Calculated properties

With DFT (r2SCAN), we obtain for the point defect Cu$_\text{Cd}$ (site 4 of 4) in monoclinic Cd$_{2}$HgS$_{3}$ (space group #8) (substitution level 1/12) (remark: doubtful: the moment doesn't fit the electron count, so bands are partly filled on this k-mesh) a calculated largest eigenvalue gap in the neighborhood of the Fermi level of 0.685 eV and a calculated highest occupied to lowest unoccupied eigenvalue gap of 0.000 eV. Calculations on the neutral point defect Ni$_\text{Co}$ in tetragonal Fe$_{5}$Co$_{4}$Ni (space group #83) (30 atoms per supercell, pure elements as reference) with SOGGA (remark: doubtful: it includes the strain energy of another functional's geometry) yield an E$_{form}$ of 0.29 eV. With optB88-vdW, we obtain for a (100)-oriented orthorhombic Mg$_{2}$PtPd$_{3}$ surface (space group #65) (8.0 Å slab) (remark: doubtful: it includes the strain energy of another functional's geometry) a γ$_{surf}$ of 1.59 J/m2. With DFT (r2SCAN), we obtain for the point defect Pb$_\text{Si}$ in Cr3Si-type Mo$_{3}$Si (substitution level 1/8) (remark: doubtful) an energy of substitution of 3.32 eV. Calculations on a (11-20)-oriented rhombohedral CdAlSbS surface (space group #160) (6.4 Å slab) with DFT (r2SCAN) yield an ionization potential of 5.51 eV. Calculations on a (110)-oriented tetragonal Zr$_{4}$PtCu surface (space group #123) (9.3 Å slab) with optB88-vdW yield an electron work function of 4.05 eV. Calculations on cubic ordered AmAs$_{0.75}$P$_{0.25}$ (space group #221) with DFT-PBEsol yield a mass per unit volume of 10.62 g/cc, a ⟨d$_{NN}$⟩ of 2.884 Å, a lattice constant a of 5.769 Å, an average distance between P and its 6 nearest neighbours of 2.884 Å and an average distance between As and its 6 nearest neighbours of 2.884 Å. With rVV10, we obtain for the point defect Pb$_\text{In}$ in trigonal In$_{2}$Bi$_{2}$Se$_{5}$ (space group #164) (substitution level 1/14) an energy of substitution of -0.14 eV. Calculations on the point defect Zr$_\text{Sr}$ in cubic BaSrMgTaO$_{6}$ (space group #216) (substitution level 1/4) with DFT (r2SCAN) yield a lattice constant a of 8.105 Å and a ΔV/V (per-atom volumes) of -0.037 %. With hybrid DFT (HSE06), we obtain for Pd2Ni (space group C2/m) a calculated electronic band gap of 0.00 eV. With DFT-PBEsol, we obtain for rhombohedral K$_{2}$BeGeCl$_{6}$ (space group #146) an electron band mass of 0.86 m_0. With PBEsol+DMFT, we obtain for a (110)-oriented cubic ZrNbRu$_{2}$ surface (space group #225) (6.7 Å slab) a highest long-lived on-site d-electron moment in the paramagnetic (PM) phase of 0.145 Bohr magnetons, a largest instantaneous d-shell moment m$_{inst}$ of 1.758 Bohr magnetons and an effective mass enhancement of 1.123. With WC, we obtain for the neutral point defect C$_\text{N}$ (next to 2 Cr and 4 Ti) in monoclinic Ti$_{4}$CrCN$_{4}$ (space group #12) (30 atoms/cell) (remark: not the ground state) a density of states within about 0.4 eV of the Fermi energy of 0.412 states/eV per atom, a spin polarisation in the vicinity of the Fermi level of 3.43 %, a total magnetic moment per cell of 4.559 Bohr magnetons and a highest spin magnetic moment among all atomic sites of 2.040 Bohr magnetons. Calculations on Cu4In3Sn (space group Pmm2) with DFT-PBEsol yield a density of states within about 0.4 eV of the Fermi energy of 0.313 states/eV per atom. With BLYP, we obtain for a (110)-oriented tetragonal MgMnAu$_{2}$ surface (space group #123) (6.8 Å slab) a density of states within about 0.2 eV of the Fermi energy of 0.475 states/eV per atom and a highest spin magnetic moment among all atomic sites of 4.070 Bohr magnetons. With hybrid DFT (HSE06), we obtain for the point defect S$_\text{As}$ in monoclinic CuAsTe$_{3}$ (space group #4) (substitution level 1/8) an energy of substitution of 0.55 eV.